With vdW-DF2, we obtain for hexagonal LaNiSn (No. 189) a ΔE<sub>f</sub> of -0.6 eV/atom.
Calculations on monoclinic RbNa<sub>2</sub>Tl<sub>3</sub>I<sub>6</sub> (No. 12) with r2SCAN yield a ΔE<sub>f</sub> of -1.3 eV/atom.